Computed values

| Crystal | Space group | System | Theory | Remark | Result | lab value |
|---|---|---|---|---|---|---|
| wurtzite aluminium phosphide | P6₃mc, no. 186 | - | HSE06@PBE | - | calculated smallest valence-to-conduction band gap at the same k-point 3.232 eV | AlP (phase not stated): smallest direct gap = 3.62 eV (77 K) |
| cubic dititanium carbide | - | biaxially strained by +3% in the (001) plane | r²SCAN | - | calculated energy band gap 0.00 eV | - |
| ordered Sn₂.₅Ge₀.₅C₂ | Imm2, no. 44 | - | PET-MAD-S 1.6 (machine-learned potential) | - | frequency of the lowest Γ-point optical mode (negative values denote imaginary frequencies) 65.69 cm-1 | - |
| ordered Ta₀.₅Nb₀.₅W | F4̄3m, no. 216 | at 12 GPa | GGA-PBE | - | volume per atom 16.1 Å³/atom | - |
| kesterite Cu2ZnSnSe4 | I-4 | +2% biaxial strain in the (001) plane, other dimensions held | PET-OMat-S+D3(BJ) (machine-learned potential) | - | total energy per atom referenced to zero strain 7.414 meV atom⁻¹; ⟨σ∥⟩ (tension positive) 2.477 GPa | - |
| L12 PdCu₃ | Pm3̄m, no. 221 | - | LAK | - | formation enthalpy -0.10 eV/atom | - |
| Mg3PbF8 | Cmmm | - | GGA-PBE | - | formation enthalpy -3.04 eV/atom | - |
| LiBeAs | P4/nmm, no. 129 | +2% [100] uniaxial strain, lateral dimensions fixed | WC | - | electron band mass 0.30 m_e | - |
| indium monosulfide | - | ultrathin sheet, -1.5% in-plane uniaxial strain perpendicular to the shortest lattice vector | GGA-PBE | - | ⟨dNN⟩ 2.540 Å; thickness t measured between outermost atomic centres 5.205 Å; shortest S–neighbor distance in the first coordination shell 2.540 Å; maximum distance from S to its first-shell neighbors 2.549 Å; in-plane lateral strain 0.455 % | - |
| B2 PtAl | Pm3̄m, no. 221 | - | r²SCAN | - | mean density of states in a window of roughly ±0.2 eV centred on EF 0.315 states/eV per atom | - |
| YInN₂ | R3̄m, no. 166 | - | GGA-PBE | - | static dielectric constant 40.7 | - |
| In₆NP₃Sb₂ | P3m1, no. 156 | - | r²SCAN | - | lattice parameter a 4.211 Å; length of lattice vector c 20.96 Å; calculated density 5.361 g/cm3; ⟨dNN⟩ 2.519 Å; shortest P–neighbor distance in the first coordination shell 2.518 Å; maximum distance from P to its first-shell neighbors 2.596 Å | - |
| Sn3GeO8 | Pmmm | - | GGA-PBEsol | - | lattice parameter a 3.142 Å; lattice constant b 6.608 Å; length of lattice vector c 6.673 Å; calculated density 6.672 g/cm3; ⟨dNN⟩ 1.997 Å | - |
| hafnium orthosilicate | I4̄m2, no. 119 | biaxially strained by -0.75% in the (001) plane | RPBE | - | calculated smallest valence-to-conduction band gap at the same k-point 3.985 eV | - |
| NaMn₇O₇F | P3m1, no. 156 | [0001] axis strained uniaxially by +1.6% | GGA-PBEsol | not the ground state | net spin moment 2.19 μB per atom | - |
| VMn₂Al | P4₂/mmc, no. 131 | - | GGA-PBE | doubtful | formation enthalpy -0.30 eV/atom | - |
| W₃ReS₄Se₄ | P3m1, no. 156 | at 4 GPa | rSCAN | - | mean density of states in a window of roughly ±0.4 eV centred on EF 0.216 states/eV per atom | - |
| Hf₄CN₃ | Cmmm, no. 65 | biaxially strained by -1% in the (001) plane | rev-vdW-DF2 | - | calculated energy band gap 0.00 eV | - |
| GaAl₅As₆ | Pmm2, no. 25 | - | SCAN | - | calculated smallest valence-to-conduction band gap at the same k-point 1.722 eV | - |
| CsCl-type ruthenium aluminide | - | biaxially strained by +1.2% in the (001) plane | MACE-MPA-0 (machine-learned potential) | - | frequency of the lowest Γ-point optical mode (negative values denote imaginary frequencies) 272.1 cm-1 | - |
| MnS | - | sheet | GGA-PBE | - | workfunction 4.84 eV | - |
| CuBiSe₂ | R3m, no. 160 | - | DFT-LDA | - | formation enthalpy -0.04 eV/atom | CuBiSe2 (phase not stated): formation enthalpy = -105.9 kJ/mol (298 K, EMF) |
| ordered RuP₀.₅As₀.₅ | Pmc2₁, no. 26 | +4.5% [010]/[001] shear strain | GGA-PBE | - | mean density of states in a window of roughly ±0.2 eV centred on EF 0.548 states/eV per atom; total energy per atom referenced to zero strain 5.992 meV atom⁻¹; shear stress 2.860 GPa | - |
| trigonal tellurium | - | - | rev-vdW-DF2 | doubtful: the gap is so narrow that the bands may be crossed or inverted | calculated smallest valence-to-conduction band gap at the same k-point 0.040 eV | band gap = 0.33 eV (298 K) |